Calculated properties

crystal	symmetry	system	functional	remark	result
LaCo2Zn5	-	thin film exposing the (010) face, film thickness ~7 Å, plane indexed on the ordered lattice, Ga replacing the outermost Zn atoms	WC	doubtful	electronic DOS in a window of about ±0.2 eV centered on the Fermi energy 0.633 states/eV per atom
rhombohedral Sb2Se2Te	R3m, rhombohedral	-	r2SCAN+rVV10	-	calculated max. energy gap near EF 0.532 eV; calculated energy gap between occupied and unoccupied states 0.532 eV
rhombohedral TiTa5C3	R3, rhombohedral	molybdenum atom occupying a tantalum lattice site (site 2 of 3), substituted fraction x = 1/20	DFT (r2SCAN)	-	a-axis lattice constant 5.360 Å; lattice parameter c 14.77 Å; mean dopant–neighbour distance over the 3 closest atoms 2.149 Å; per-atom volume change ΔV/V0 -0.473 %
NaFeF3	Pnma	(100) surface, 8.5 Å film	DFT (r2SCAN)	-	magnetic moment 0.80 Bohr magnetons per atom
orthorhombic Zn3SSeTe	Imm2, orthorhombic	-	Stillinger-Weber (force field)	-	V/N 23.8 Å^3/atom
orthorhombic Mg3In2Ga	Cmmm, orthorhombic	(010) surface, 13.6-Å-thick slab	HSEsol	doubtful	electronic DOS in a window of about ±0.2 eV centered on the Fermi energy 0.327 states/eV per atom
tetragonal Nb2Rh	I4/mcm, tetragonal	(101) surface, 10.0-Å-thick slab	vdW-DF-C09	-	work function 4.04 eV
tetragonal BaMg2P2	I4/mmm, tetragonal	neutral magnesium on the phosphorus site, 45-atom cell, chemical potentials of the pure elements	PET-OMAD-S (machine-learned potential)	-	energy of formation 3.42 eV
tetragonal Rh2Pd	I4/mmm, tetragonal	(100) surface, 5.4-Å-thick slab	BLYP	-	electronic DOS in a window of about ±0.2 eV centered on the Fermi energy 2.136 states/eV per atom
tetragonal Rh2Ni2AsP	P4mm, tetragonal	bismuth atom occupying an arsenic lattice site, substituted fraction x = 1/4	hybrid DFT (HSE06)	-	electronic DOS in a window of about ±0.4 eV centered on the Fermi energy 0.126 states/eV per atom
tetragonal V2NiCu	P4/mmm, tetragonal	(110) surface, 5.3-Å-thick slab	hybrid DFT (HSE06)	-	calculated VBM–CBM gap 0.00 eV
trigonal Ba2SrS3	P-3m1, trigonal	(10-10) surface, 11.4-Å-thick slab	AM05	-	E_surf 0.99 J/m^2
monoclinic W2GeSi3	P2_1/m, monoclinic	(001) surface, 7.9-Å-thick slab	hybrid DFT (HSE06)	-	calculated VBM–CBM gap 0.00 eV
trigonal Fe2CoNi3	P-3m1, trigonal	(11-20) surface, 3.7-Å-thick slab	HSEsol	doubtful: it includes the strain energy of another functional's geometry	E_surf 1.99 J/m^2
tetragonal SnGe4	I4_1/a, tetragonal	(101) surface, 9.9 Å film with H-terminated surfaces	rMS-RPBEl	-	ionization energy 4.54 eV
monoclinic Pd3Ge4	C2/m, monoclinic	-	DFT (PBEsol)	-	calculated VBM–CBM gap 0.00 eV